## La2TeSeO6F2 (P1)
r2SCAN+D4 results
remark: doubtful: it includes the strain energy of another functional's geometry
E_mix (ref. LaSeO₃F and LaTeO₃F, both P1̄): -1.487 meV per atom